Computed values

chalcopyrite CdSnAs₂ by r2SCAN meta-GGA (remark: without LO-TO splitting) -> highest phonon wavenumber at q = 0 (without LO–TO splitting) 226 1/cm